Calculated properties

* monoclinic vanadium diphosphide (VP2) in C2/m, r²SCAN geometry, b < c < a setting: r2SCAN + Boltzmann transport with a constant mean free path (remark: not checked against measurements) orbital contribution to the transverse MR ratio (3-axis avg., B·λ = 100 T·nm) 4.4 %, orbital contribution to the transverse MR ratio (3-axis avg., B·λ = 1000 T·nm) 100 %, three-axis-averaged longitudinal orbital magnetoresistance at Bλ = 100 T·nm 1.5 %, three-axis-averaged longitudinal orbital magnetoresistance at Bλ = 1000 T·nm 22 %